DFT results

cubic Y2O3 in Ia-3, Si on Y's site next to Zr on Y's site by HSE06 => transition level above valence band (-1/-2) 5.47 eV, transition level below conduction band (-1/-2) 0.18 eV
Fe5Al2Si in I4/mmm, (100) surface, ending in Fe5Al2Si over Fe5Al2Si by r2SCAN => tensile surface stress averaged over directions 1.7 N/m